DFT results

GGA-PBEsol predicts that monoclinic AgCrSnS<sub>4</sub> (silver chromium tin sulfide) in P2/m has a volume of 20.1 Å³/atom.
PBE+D3(BJ) gives LiNbO3-type magnesium metasilicate (-2.4% strain applied along the [1-100] axis) an energy relative to the unstrained cell of 6.486 meV/atom and a uniaxial stress, positive in tension of -10.16 GPa.
GGA-PBE gives rhombohedral Li<sub>2</sub>BiNbO<sub>6</sub> (lithium bismuth niobium oxide) in R-3 a calculated smallest direct gap of 1.559 eV.
r²SCAN predicts that tetragonal SrCaNb<sub>2</sub>O<sub>6</sub> (strontium calcium niobium oxide) in P4/mmm (remark: doubtful) has a density of states within about 0.2 eV of the Fermi level of 0.244 states/eV per atom.
HSE06@PBE gives hexagonal barium monosulfide in P6<sub>3</sub>/mmc (+2.4% strain applied along the [1-100] axis) a calculated smallest direct gap of 3.338 eV. Experimentally, unstrained BaS (phase not stated) has a smallest direct gap of 3.94 eV (2 K, at X).
GGA-PBE gives a sheet of PtTe2 (remark: without LO-TO splitting) a highest zone-center phonon of 175 cm-1.
LDA gives GeTiO4 in F-43m an electron effective mass of 4.27 m_e.
LDA gives cubic indium(II) sulfide in Fm-3m (constrained to the InSe lattice) a density of states within about 0.2 eV of the Fermi level of 0.531 states/eV per atom, a mean Fermi velocity of 7.357 10⁵ m/s, an elastic constant C11 of 34.78 GPa, an elastic constant C12 of 42.78 GPa and an elastic constant C44 of 21.20 GPa.
SevenNet-0 (machine-learned potential) predicts that cubic AgAu<sub>2</sub>In intermetallic in F-43m has a lowest optical phonon at the zone centre (negative if imaginary) of 58.21 cm⁻¹.
MACE-MPA-0 (machine-learned potential) gives hexagonal Rb<sub>3</sub>Cl<sub>2</sub>Br in P-6m2 (+1.2% strain applied along the [0001] axis) a volume of 39.0 Å³/atom.
r²SCAN gives rhombohedral Co<sub>7</sub>Ti<sub>4</sub>Ge<sub>3</sub>Si<sub>3</sub> in R3m a lattice constant a of 10.62 Å, a lattice constant c of 6.518 Å, a density of 7.090 g/cm³, a mean distance to the nearest neighbour of 2.379 Å, a shortest distance from Co to its first shell of neighbours of 2.281 Å and a longest distance from Co to its first shell of neighbours of 2.698 Å.
r²SCAN+SOC gives monoclinic Nb<sub>2</sub>TiWO<sub>8</sub> (niobium titanium tungsten oxide) in Cm a density of states within about 0.4 eV of the Fermi level of 0.325 states/eV per atom.
PET-OMat-S (machine-learned potential) predicts that monoclinic ordered Na<sub>0.5</sub>Li<sub>0.5</sub>C in C2/c (remark: without LO-TO splitting) has a highest zone-center phonon of 1873 cm-1.
TPSS predicts that a nanosheet of SnBiInTe<sub>4</sub> (tin bismuth indium telluride) (remark: doubtful) has an electron affinity of 4.53 eV.
GGA-PBE predicts that hexagonal SnCo<sub>6</sub>GeSi in P-6 has a magnetic moment of 0.55 μB/atom.
PBE0@PBE gives trigonal GaAl<sub>2</sub>As<sub>3</sub> (gallium aluminum arsenide) in P3m1 a calculated smallest direct gap of 2.330 eV.